Simulation summary

We ran DFT-r2SCAN on B3O5Rb in I-4, #82 (remark: without LO-TO splitting) and found that its highest optical phonon frequency at Γ is 1378 cm-1.
We ran r2SCAN+rVV10 on BiBr5Cs2 in Pnma, #62 (remark: without LO-TO splitting) and found that its highest optical phonon frequency at Γ is 164 cm-1.